DFT results

Task: estimate the r2SCAN with semicore states result for an O atom (bonded to 1 In and 2 Ga at 1.86 to 2.03 Å) in low-density a-InGaZnO4 (ρ = 5.24 g/cm³) (defect-free, quenched sample 4) (remark: such values missed their lab check; a learned potential made the glass).
Answer: nuclear quadrupole coupling constant C_Q of ¹⁷O 5.18 MHz